DFT results

When the reaction Mo(CH2CHCH2)Cp(CO)2* → Mo(CH2CHCH2)(CO)2* + (Cp)* on Mo(321) precovered with 10.8 NH per nm² (1.67 nm² cell) is calculated with harmonic transition-state theory on optB88-vdW//rev-vdW-DF2 (remark: the same calculation in rev-vdW-DF2 missed its lab check on clean surfaces' barriers; an adsorbed state may be short-lived; it may split as it lands; the path may rise further; only an estimate, as no saddle converged; may be too fast, as any rise to the separated fragments isn't counted), the log10 k_fwd (s⁻¹) at 200 °C is -7.2, the log10 k_fwd (s⁻¹) at 300 °C is -3.8 and the log10 k_fwd (s⁻¹) at 400 °C is -1.4.
We ran r²SCAN on a C–vacancy defect pair (C_S–V_W) in 2H-WS2 (P6_3/mmc, hexagonal) (2H polytype, at the measured lattice, charge 0, C1 symmetry, local vibrational mode: the 6th highest of 6, mostly of atoms other than the defect's C, in a phonon gap) and found that its mode kinetic energy fraction on S at 1.79 Å from the defect's C is 0.36, its mode kinetic energy fraction on S at 1.81 Å from the defect's C is 0.27, its fraction of the mode's kinetic energy on a nearby W atom is 0.09, its mode kinetic energy fraction on the defect C is 0.09, its mode kinetic energy fraction on S at 1.80 Å from the defect's C is 0.04 and its mode KE fraction on one W (2.21 Å from defect C) is 0.04.
When antipolar orthorhombic (Pbca) ZrO2 with La on 6.25% of the cation sites and compensating vacancies on 1.56% of the O sites (clamped to the polar phase's (001) plane at +2% biaxial strain, in its own lowest orientation, one quasi-random Zr30La2O63 cell) is calculated with PBEsol (remark: not checked against measurements), the min(apc, bpc, cpc) is 4.974 angstrom, the length of the middle pseudocubic axis is 5.178 angstrom and the maximum pseudocubic lattice parameter is 5.390 angstrom.
When the reaction NiCp(NO)* → Ni(cyclo[CCHCHCHCH])(NO)* + H* on Ni/Si-terminated NiSi(111) precovered with 2.6 N(CH3)2 per nm² (1.16 nm² cell) is calculated with harmonic transition-state theory on RPBE//rev-vdW-DF2 (remark: the layer rearranges into a higher form than its reference, and a lower one may exist; an adsorbed state may be short-lived; a lower path may have been missed; may be too fast, as any rise to the separated fragments isn't counted; the reactant is unbound in this method, so this means little), the log10 k_fwd (s⁻¹) at 200 °C is -2.8, the log10 k_fwd (s⁻¹) at 300 °C is 0.1 and the log10 k_fwd (s⁻¹) at 400 °C is 2.1.